## Cu2Se2SiTe2Zn (C2, No. 5), (11-1) slab
DFT (r2SCAN) results
surface energy: 0.36 J m-2

## Ag2BaSn2 (I4/mmm, No. 139), (101) slab
r²SCAN+rVV10 results
surface energy: 0.87 J m-2

## MoNb2Ti3 (C2/m, No. 12), (20-1) slab
DFT (r2SCAN) results
surface energy: 2.18 J m-2

## AlCl3 (C2/m, No. 12), (31-2) slab
r²SCAN+rVV10 results
surface energy: 0.12 J m-2